crystal; space group; method; energy of mixing from InVO4 and GaVO4 in the P2/c structure [meV/atom]
InGa3V4O16; C2; PBEsol; 11.55